DFT results

We ran r2SCAN on an interstitial Ar atom (Ar_i) in zinc-blende indium phosphide (F-43m, #216) (lowest-energy structure on the migration pathway) (remark: a rival form or path lies close; this method missed its lab check) and found that its isotropic principal value of the elastic dipole (positive if it expands the crystal) (charge 0) is 11.0 eV. When the attack of aqueous HF2⁻ that breaks the Si–Si bond of the Si cluster model SiH3-SiH3 (1 extra explicit H2O, 1 M etchant, associative mechanism) is calculated with PBE0-D3(BJ)/SMD//B3LYP-D4 (remark: this method missed its lab check; the change with temperature is unreliable; with so few waters the barrier may be far off), the log10 of the Eyring rate per bond in s⁻¹ (80 °C, 1 mol/L of etchant) is -3.0. We ran rev-vdW-DF2 on an ordered monolayer of the amine C12H27N (R-NH2 → RNH2*, R = dodecyl) on clean Al(111) single-crystal surface (surface density 4.84 molecules per nm², 1 in each cell) and found that its number of gauche bonds in the tails is 0 per cell, its mean number of bonds to the surface is 1 per molecule and its bond length from the molecule's N to the surface's Al is 2.15 Å. When TiRuP (P-62m) is calculated with r2SCAN + Boltzmann transport (remark: this method missed its lab check; the lattice has imaginary phonons at 295 K in one or more functionals; the mean free path is too short for Boltzmann transport to be reliable), the phonon-limited resistivity at 673 K (along a) is 1020 μΩ cm, the phonon-limited resistivity at 673 K (along c) is 284 μΩ cm and the phonon-limited resistivity at 673 K (averaged over directions) is 546 μΩ cm. We ran PBEsol on HSE06 geometries on Pd on Si's site in zinc-blende SiGe (F-43m) (an ordered alloy, charge +1, spin 1/2, about C3v symmetry, nucleus: Ge with 4 Si at 2.40 to 2.41 Å, 7.96 Å from the atom with the most spin, mean of 3 alike) (remark: sensitive to the k-mesh) and found that its net spin on the atom (in its Voronoi cell) is 0.012 electrons. We ran r2SCAN+rVV10 on an individual ruthenium adatom on a two-monolayer pseudomorphic zinc film on Cu(100) (remark: a lower site may have been missed; the adatom is metastable, as it's lower once it enters or rearranges the surface; the adatom is partly embedded, or the surface buckles under it; the added element's arrangement is assumed) and found that its distance to the nearest Zn atom (at its lowest site) is 2.35 Å, its height above the clean surface's outermost atom (at its lowest site) is 1.22 Å, its Bader charge (at its lowest site) is -0.45 e and its magnitude of its Hirshfeld spin moment (at its lowest site) is 0.97 μB. When Zr-site La (La_Zr) in baddeleyite (zirconia) (spin state with total moment 3 μB for defect charge +2 and 2 μB for defect charge +1) is calculated with HISS (remark: the same atoms are lower as another defect; the host also self-traps holes; such values missed their lab check), the vertical photoionization energy (hole release from charge +2) is 2.33 eV. We ran r2SCAN on an In atom (bonded to 5 O; 3.32 Å from the defect) at an O vacancy with one H 4.0 Å away (charge -1; as H on metal; the missing O was bonded to 2 In and 1 Ga; the metals nearest to the vacant site are Zn at 1.7 Å, In at 2.0 Å, In at 2.5 Å, Zn at 3.0 Å and Ga at 3.5 Å) in amorphous InGaZnO4 generated with a cooling rate of 270 K/ps (remark: not checked against measurements; a learned potential made the glass; it may ionize in a larger cell; metals trap two of the electrons, and in HSE06 such forms are almost never as stable as charge +1; without the cell's charged background, about 0.2 eV higher per unit of positive charge; with the core hole its sign may differ) and found that its initial-state In 1s binding-energy shift (relative to its element's mean in the defect-free film) is -0.01 eV and its initial-state In 1s binding-energy shift (relative to the same atom without the defect) is 0.10 eV. We ran HSE06 on the Ba–Sn complex (Ba_Hf–Sn_Hf) in monoclinic hafnium oxide (P21/c, #14) (most stable geometry for each charge state) (remark: not checked against measurements) and found that its relaxation volume (charge -2, Fermi level at the valence band top) is 21.7 Å³, its relaxation volume (charge -2, Fermi level at the conduction band bottom) is 21.6 Å³, its slope of the formation energy with tensile biaxial strain in the (001) plane (charge -2, Fermi level at the valence band top) is -397 meV/% and its slope of the formation energy with tensile strain under uniaxial stress along [100] (charge -2, Fermi level at the valence band top) is -207 meV/%. We ran r2SCAN on an O atom (bonded to 3 In and 1 Zn; 2.78 Å from the defect) at an O vacancy holding one H (charge -1; as H on metal; the missing O was bonded to 3 In; nearest metals In at 1.7 Å, In at 2.0 Å, In at 2.3 Å, In at 2.9 Å and Zn at 3.4 Å) in indium zinc oxide (amorphous, 5 In per 1 Zn) (remark: such values missed their lab check; a learned potential made the glass; the structure isn't a minimum in HSE06; it may ionize in a larger cell; metals trap two of the electrons, and in HSE06 such forms are almost never as stable as charge +1) and found that its quadrupole coupling C_Q of ¹⁷O is 1.67 MHz and its field-gradient asymmetry η is 0.48. When the band of the Mo-Cl stretch of Cl bonded to Mo (one mode per cell) at the reacting site after the step O-MoCl4* + AlEt3 → O-MoEtCl3* + AlEt2Cl (earlier: MoCl5 binds at O-H and loses Cl as HCl) on α-cristobalite SiO2(101) with a single-silanol density of 4.9 nm⁻² (cell covering 1.6 square nanometres) is calculated with PBEsol (remark: not checked against measurements; another conformer than in r2SCAN+rVV10; the product may have lower forms; less sure, as it couples to atoms that were held), the infrared intensity (per cell, field normal to the surface) is 16 km/mol. We ran harmonic transition-state theory on RPBE//rev-vdW-DF2 on the elementary step SiHCl3* → SiHCl2* + Cl* on NiSi(111) (Ni/Si termination) precovered with 6.9 Cl nm⁻² (1.16 nm² of surface per periodic cell) (remark: the layer rearranges into a higher form than its reference, and a lower one may exist) and found that its log10 of the backward rate constant in s⁻¹ (300 °C, per site at unit coverages) is -0.3 and its log10 of the reaction probability per collision from the gas (300 °C, if the layer doesn't block it) is -31.6. We ran HSE06-D3(BJ)//r2SCAN+rVV10 on the etch step (*N)2SiF2 + HF(g) → (*N)SiF3 + *NH (HF breaking the Si-N back bond, with a neighbouring group of the surface as the proton's relay; once the site has reacted with 1 HF) on amorphous Si3N4 functionalized with NH2 (4.3/nm²) and NH (4.3/nm²) (Si site with initial bond lengths Si-F 1.59, 1.60 Å and Si-N 1.72, 1.73 Å, breaking the 1.73 Å bond, 1.16 nm² cell) (remark: not checked against measurements; one patch of a glass that a learned potential made; one site of one small amorphous model; the surface is metastable, as it has a lower form) and found that its adsorption energy before reaction (negative if bound) is -0.76 eV and its reaction energy (from the separated reactants to the product, at the best site found) is -1.39 eV. We ran r2SCAN on a Si vacancy with added 3 H near the interface of Si3N4 on Si(001) (1.2 Å into the Si from interface 1) (remark: one site in one model; includes a wider rearrangement of the stack; the carrier is trapped on other atoms nearby; not checked against measurements) and found that its passivation reaction energy (negative if exothermic) exchanging atoms with H2 molecules (Fermi level at mid-gap of Si) is -1.20 eV. When interstitial C in α-Al2O3 (R-3c) (in its lowest form at each charge) is calculated with r2SCAN (remark: a doubtful state; not checked against measurements), the relaxation volume (charge -2, Fermi level at the valence band top) is 15.1 Å³, the relaxation volume (charge -2, Fermi level at the conduction band bottom) is -0.8 Å³, the slope of the formation energy with tensile biaxial strain in the (001) plane (charge -2, Fermi level at the valence band top) is -651 meV/%, the slope of the formation energy with tensile strain under uniaxial stress along [100] (charge -2, Fermi level at the valence band top, minimum over orientations) is -256 meV/% and the slope of the formation energy with tensile strain under uniaxial stress along [100] (charge -2, Fermi level at the valence band top, maximum over orientations) is -208 meV/%. When the aqueous cleavage of the Ti-N bond of Ti(OH)3-NHTi(OH)3 (a cluster model of the oxidised surface of a nitride of Ti) by HCl (3 further explicit waters, etchant at 1 mol/L, its parts already together, a path on which the metal first binds the new group) is calculated with PBE0-D3(BJ)/SMD//B3LYP-D4 (remark: this method missed its lab check; rough, as its top isn't a saddle; the metal has fewer neighbors than in many solids, so may react far more easily than its film; the metal may hold too few waters; ωB97M-V's barriers on metals are below measured ones; forms with a further bridge, which can be much lower, were left out), the Gibbs energy barrier at 25 °C (largest rise from the reactants or any minimum reached first) is 19.6 kJ/mol and the log10 of the Eyring rate per bond in s⁻¹ (25 °C, 1 mol/L of preassociated etchant) is 9.4.